single Ru adatom on Mo(110) with 0.25 ML Bi substituted into the top layer by r2SCAN+rVV10 (remark: not checked against measurements; the adatom is metastable, as it's lower once it enters or rearranges the surface; it may sink or react before it hops; the adatom is partly embedded, or the surface buckles under it; the added element's arrangement is assumed) => minimum activation energy for surface diffusion by hopping 1.308 eV, Ea for exchange with a surface atom 0.184 eV
isolated Ni_ad on pseudomorphic Ni_2ML/Cu(100) by PBEsol (remark: not checked against measurements; the added element's arrangement is assumed) => minimum activation energy for surface diffusion by hopping 0.819 eV, Ea for exchange with a surface atom 0.752 eV
single Ru adatom on Ta(110) with 0.25 ML Si substituted into the top layer by r2SCAN+rVV10 (remark: not checked against measurements; a lower route may have been missed; the added element's arrangement is assumed) => minimum activation energy for surface diffusion by hopping 1.562 eV
single Ru adatom on W(110) with 0.25 ML Sb substituted into the top layer by RPBE (remark: not checked against measurements; the adatom is metastable, as it's lower once it enters or rearranges the surface; the adatom is partly embedded, or the surface buckles under it; the added element's arrangement is assumed) => minimum activation energy for surface diffusion by hopping 1.199 eV, hopping barrier in the direction with the second-lowest diffusion barrier 1.213 eV, Ea for exchange with a surface atom 0.119 eV
individual Co adatom on Ru(0001) in the presence of 0.25 ML of coadsorbed S by r2SCAN+rVV10 (remark: not checked against measurements; the added element's arrangement is assumed) => minimum activation energy for surface diffusion by hopping 0.368 eV